Crystal & Space group & System & Theory & Remark & Result \\
\hline
Fe(SeO$_{3}$)F & P2$_{1}$/c & - & r²SCAN+U & - & phonon mean free path at 50% cumulative lattice thermal conductivity at 300 K (BTE, r2SCAN+U) 45.9 nm; four-phonon scattering fraction for heat-carrying modes at 300 K from the Boltzmann transport equation with r2SCAN+U 10.3 % \\
nitrous oxide & Pnma & - & rev-vdW-DF2 & - & formation energy per atom 0.02 eV atom⁻¹ \\
Ca$_{3}$Ga$_{3}$N$_{5}$ & P$\bar{1}$ & - & r2SCAN meta-GGA & - & BTE-calculated LTC along the a axis at 300 K using r2SCAN 4.27 W/(m K); phonon thermal conductivity along b at 300 K from r²SCAN Boltzmann transport calculations 3.45 W/(m K); lattice thermal conductivity κ$_{L}$ in the c direction at 300 K from the phonon BTE with the r2SCAN functional 3.93 W/(m K); Λ$_{50}$ at 300 K (phonon BTE, r2SCAN) 35.5 nm; lattice contribution to the thermal conductivity at 300 K (directional average, single isotope per element, r2SCAN + BTE) 3.75 W/(m K); four-phonon contribution to the total scattering rate of heat-carrying phonons at 300 K (BTE, r2SCAN) 13.2 % \\
Mg3CdS4 & P-43m & - & r2SCAN meta-GGA & - & r2SCAN Boltzmann-transport lattice thermal conductivity κ$_{l}$ along the best-conducting direction at 300 K 12.69 W/(m K); κ$_{L}$(isotopically pure)/κ$_{L}$(natural) − 1 (r2SCAN, 300 K) 3.39 % \\
PdAu$_{7}$ & Fm$\bar{3}$m & - & r2SCAN meta-GGA & - & net spin moment 0.00 Bohr magnetons per atom \\
K2CeCu2S4 & C2/m & - & r2SCAN meta-GGA & - & bulk modulus B$_{0}$ 42 GPa \\
Sr3In2P4 & Pnnm & - & HSE06 hybrid DFT & - & computed minimum direct band gap 1.31 eV \\
ZrCoGe & Pnma & - & r2SCAN meta-GGA & - & ρλ product 21.7 10⁻¹⁶ Ω m²; resistivity–mean free path product along the most favorable axis 18.9 10⁻¹⁶ Ω m²; ρ × λ (worst-case axis) 26.3 10⁻¹⁶ Ω m²; majority-minus-minority spin polarisation of the current 0.00 % \\
Mg$_{2}$HfZr$_{2}$ & I4/mmm & - & r2SCAN meta-GGA & - & density 5.99 g cm⁻³; ΔE vs. competing phases -3 meV per atom; atomization energy per atom 4.26 eV atom⁻¹; total DOS at the Fermi energy 0.69 per eV per atom \\
BiMnO3 & Pnma & (100) surface & r²SCAN+rVV10 & - & E$_{surf}$ 0.95 J/m² \\
In2V2O7 & Pnma & - & r²SCAN+U+rVV10 & - & bulk modulus B$_{0}$ 218 GPa \\
Nb$_{5}$Bi & Cmmm & - & r2SCAN meta-GGA & - & middle principal plasma frequency normalised by the highest 0.78; fraction of incident solar radiation absorbed by a flat surface 39 %; daylight transmittance at a film thickness of 10 nm 19 %; negative of the ratio of the real to the imaginary part of the permittivity at 633 nm 0.06; spectral reflectance at 633 nm 60 %; polarization-dependent reflectance difference (633 nm) 4 points \\
CaNiSi2 & Cmcm & - & r2SCAN meta-GGA & - & density 3.86 g cm⁻³; ΔE vs. competing phases -12 meV per atom; atomization energy per atom 4.63 eV atom⁻¹; total DOS at the Fermi energy 0.39 per eV per atom \\
TaMoNi$_{6}$ & Pmm2 & - & r2SCAN meta-GGA & - & net spin moment 0.00 Bohr magnetons per atom \\
HfSb & Cmcm & - & vdW-DF3-opt2 & - & formation energy per atom -0.55 eV atom⁻¹ \\
Mn$_{5}$B$_{6}$ & Cmmm & - & r2SCAN meta-GGA & - & bulk modulus B$_{0}$ 246 GPa \\
GeSe2 & P-3m1 & (01-13) surface & r²SCAN+rVV10 & - & E$_{surf}$ 0.18 J/m² \\
Cu$_{2}$SiTe$_{3}$ & Cc & temperature: 600, bands: hse06, carriers: holes, doping: 19 & perturbation theory (r²SCAN) & - & high-frequency dielectric constant used as input to AMSET 14.4 \\
Mg$_{2}$MnGa$_{3}$(112) surface & Cmcm & - & r2SCAN meta-GGA & - & vacuum work function 3.78 eV \\
Ge$_{2}$Te$_{3}$ & C2/m & - & r2SCAN meta-GGA & - & density 4.61 g cm⁻³; ΔE vs. competing phases 20 meV per atom; atomization energy per atom 2.95 eV atom⁻¹ \\
ordered Mg$_{0.2}$Hg$_{0.8}$Te & I$\bar{4}$m2 & temperature: 300 & Boltzmann equation in PET-MAD, on a structure that the potential relaxed and DFT didn't & without scattering by electrons & direction-averaged lattice thermal conductivity at 300 K from the phonon BTE with a machine-learning interatomic potential 1.07 W/(m K); κ$_{ph}$ at 300 K along the most thermally conductive direction, from the BTE using a machine learning potential (MLP) 1.09 W/(m K); lowest principal lattice thermal conductivity (LTC) at 300 K from a phonon BTE calculation with a machine learning potential (MLP) 1.02 W/(m K); max/min LTC anisotropy at 300 K (MLIP-BTE) 1.07; orientation-averaged phonon thermal conductivity at 300 K excluding phonon-isotope scattering (BTE with MLIP force constants) 1.07 W/(m K); lattice contribution to the a-axis thermal conductivity at 300 K (MLFF + BTE) 1.09 W/(m K) \\
HfVO$_{4}$ & P2/c & temperature: 300 & Boltzmann equation in the hybrid HSE06 & without scattering by spins & orientation-averaged phonon thermal conductivity at 300 K calculated with the HSE06 hybrid functional 8.2 W/(m K); lowest directional lattice thermal conductivity at 300 K from the Boltzmann transport equation with HSE06 6.05 W/(m K); κ$_{L}$,max/κ$_{L}$,min at 300 K (HSE06, BTE) 1.58 \\
Y$_{2}$CH$_{2}$ & P$\bar{3}$m1 & - & r2SCAN meta-GGA & only rough, in a semimetal & middle principal plasma frequency normalised by the highest 0.82 \\
Ba$_{3}$Au$_{2}$O & Cmcm & - & r²SCAN+rVV10 & - & volume per atom 30.8 Å^3/atom \\